First-principles data

Compound & Case & Functional & Ti-O distance (bond to the leaving group) [Å] & Magnitude of the imaginary frequency [cm-1] & Ti-O distance (forming bond) [Å] & Angle between the forming bond and the bond to the leaving group [degrees] \\
\hline
first transition state in the aqueous cleavage of the Ti-O bond of Ti(OH)3-OTi(OH)3 (a cluster model of TiO2) by acetic acid & 3 further explicit waters, etchant at 1 mol/L, a path on which the metal first binds the new group; at this point: Ti-O forms & B3LYP-D4/C-PCM & 1.950 & 191 & 2.444 & 79 \\